An O atom (bonded to 1 In, 1 Ga and 1 Zn at 1.83 to 2.06 Å) in amorphous InGaZnO4 with a low mass density of 5.24 g cm⁻³ (defect-free, quenched sample 6) was studied in LAK on r2SCAN geometries (remark: such values missed their lab check; a learned potential made the glass), where its NQCC C_Q for ¹⁷O equals 4.78 MHz.